Compound, Space group, System, Functional, Remark, Result
orthorhombic ordered YZn2Al0.5Ga1.5, "C222, #21", -, r2SCAN, without LO-TO splitting, highest-frequency Γ mode without LO–TO splitting 293 cm-1
monoclinic Al3BN2P2, "Cm, #8", -, HSE03, -, computed energy gap 0.95 eV
tetragonal GeTe2, "P42/mnm, #136", -, SOGGA11, -, volume 28.9 Å3/atom
V3Mn2Fe, P4/mmm, -, MACE-MPA-0 (machine-learned potential), -, E_f -0.27 eV per atom
orthorhombic Pt3Pd3Hf2, "Fmmm, #69", -, PBEsol, -, E_f -1.01 eV per atom
Mg2Pb2SSe3, P3m1, -, HSE06, -, computed direct band gap 2.277 eV
LaPbO2Cl, P21/m, -, PBEsol, -, electron effective mass m* 0.63 m₀
orthorhombic ordered Rb0.5K0.5BrF, "Cmcm, #63", -, r2SCAN, without LO-TO splitting, highest-frequency Γ mode without LO–TO splitting 295 cm-1
monoclinic VHfS2Se2, "P2/m, #10", -, r2SCAN+D3(BJ), -, net magnetic moment μ 0.18 μB/atom
C11b Cr2Al, I4/mmm, +0.8% biaxial strain in the (110) plane, PBEsol, -, volume 12.3 Å3/atom
trigonal MnTeF, "P3m1, #156", same cell size and shape as MnSeF, HSE06, -, net magnetic moment μ 1.51 μB/atom
tetragonal PbGe9, "I-4m2, #119", -, MACE-MPA-0 (machine-learned potential), -, lowest zone-center optical phonon frequency (negative if imaginary) 41.52 cm-1
tetragonal AgCoMg2, "P4/mmm, #123", same cell size and shape as Mg2PtAg, SCAN+rVV10, doubtful, average electron speed at the Fermi level 8.495 10⁵ m/s
rhombohedral B7P3As2Sb2, "R3m, #160", -, GW (G₀W₀@r2SCAN), -, computed direct band gap 2.057 eV
monoclinic Cd2SrRb2O4, "C2/m, #12", -, r2SCAN, -, lowest zone-center optical phonon frequency (negative if imaginary) 67.16 cm-1; average ε∞ 3.510; long-wavelength refractive index n∞ averaged over polarisation directions 1.873
tetragonal Al6P5As, "P-4m2, #115", -, PET-OMAD-S (machine-learned potential), -, compression modulus 80 GPa